First-principles data

We ran DFT-HSE06 on BaYAlO4 [Imma] and found that its volume is 15 Å³ per atom.

When MoFe4Au [F-43m] (+2% biaxial strain in the (001) plane) is calculated with DFT-r2SCAN (remark: doubtful), the calculated band gap is 0.0 eV.

When InAlAsSb [Pmmn] is calculated with DFT-r2SCAN (remark: doubtful: it includes the strain energy of another functional's geometry), the formation energy is 0.0 eV per atom.

When Al5Cu2IrNi2 [P4mm, No. 99] is calculated with DFT-PBEsol, the volume is 13 Å³ per atom.

We ran DFT-r2SCAN on MoN2Ta [P-6m2, No. 187] and found that its elastic Debye temperature is 612.0 K.

We ran DFT-PBEsol on AgF6KPt [P312, No. 149] and found that its shear modulus (Hill average) is 8.31 GPa, its Young's modulus (Hill average) is 22.34 GPa, its elastic constant C11 is 52.16 GPa, its elastic constant C12 is 37.48 GPa and its elastic constant C13 is 16.65 GPa.

In the lab, unstrained AgAlS2 (chalcopyrite, I-42d) shows a refractive index of 2.3. When AgAlS2 (silver aluminum disulfide) [Pna21, No. 33] (+3% uniaxial strain along [001]) is calculated with HSE06+BSE, the refractive index at 589 nm with excitons is 2.532.

When MoS2Se2Sn [Pm, No. 6] is calculated with r2SCAN+rVV10, the formation energy is -0.5 eV per atom.

When Fe2Ni2Pt3 [Cm, No. 8] (-1% biaxial strain in the (010) plane) is calculated with DFT-PBEsol, the lattice constant a is 8.613 Å, the lattice constant b is 2.695 Å, the lattice constant c is 7.708 Å, the density is 15.16 g/cm³, the mean distance to the nearest neighbour is 2.517 Å and the shortest distance from Fe to its first shell of neighbours is 2.436 Å.

We ran DFT-PBEsol on Fe4Ir [I4/m] (+1.2% biaxial strain in the (100) plane) and found that its lattice constant c is 2.869 Å, its density is 11.57 g/cm³, its mean distance to the nearest neighbour is 2.457 Å, its shortest distance from Ir to its first shell of neighbours is 2.535 Å, its longest distance from Ir to its first shell of neighbours is 2.869 Å and its strain normal to the (100) plane is -1.130 %.

When Pt2Ta5V [P-4m2, No. 115] (spins ferromagnetic) is calculated with DFT (LDA), the magnetic moment is 0.0 μB per atom.

We ran DFT-r2SCAN on CN3Ti5W3 [Imm2, No. 44] (at 4 GPa) and found that its density of states within about 0.4 eV of the Fermi level is 0.574 states/eV per atom.

When TaAl2C2 [P63/mmc] is calculated with PET-OMat-S (machine-learned potential), the elastic constant C44 is 35.83 GPa, the Poisson's ratio (Hill average) is 0.292, the longitudinal speed of sound in a polycrystal is 6.162 km/s, the transverse speed of sound in a polycrystal is 3.342 km/s and the elastic Debye temperature is 478.1 K.

We ran HSE06+D3 on ClF5 [Cmc21] and found that its calculated smallest direct gap is 5.825 eV.

When C14 Co3Mo2Si is calculated with SCAN (remark: doubtful: it includes the strain energy of another functional's geometry), the formation energy is -0.2 eV per atom.

We ran EV93 on C22H8S6 [P-1, No. 2] (at 0.5 GPa) (remark: doubtful) and found that its electron effective mass is 8.74 electron masses.

We ran DFT-r2SCAN on Ag3Ni2Y3 [P-62m, No. 189] (-1% biaxial strain in the (0001) plane) and found that its volume is 20 Å³ per atom.

When Al5AsP2Sb2 [Cm, No. 8] is calculated with DFT-HSE06, the volume is 24 Å³ per atom.

We ran DFT-r2SCAN on Ba2NiPdSb2 [P-6m2, No. 187] and found that its magnetic moment is 0.1 μB per atom.

We ran DFT-HSE06 on Mo6P4Zr [P-6m2, No. 187] and found that its density of states within about 0.4 eV of the Fermi level is 0.500 states/eV per atom.

When NbNiPt [Pma2] is calculated with TPSS, the magnetic moment is 0.2 μB per atom.

We ran DFT-PBEsol on HgPbTe2 [P63mc, No. 186] and found that its hole mass (harmonic mean over directions) is 0.436 m_e.

When Ca3Ni7SiGe [R-3m] (R-3m order with 0% unlike pairs) is calculated with DFT-HSE06, the calculated band gap is 0.0 eV.

When AlHfTa [P63/mmc, No. 194] (on the lattice of TiTaAl) is calculated with DFT-PBEsol, the calculated band gap is 0.0 eV.